First-principles data

crystal	space group	theory	interband ε_2 averaged over 800–2500 nm
orthorhombic scandium niobium phosphide (ScNbP)	Pnma, No. 62	r2SCAN meta-GGA	27
CaMoB3	P21/m	r2SCAN meta-GGA	31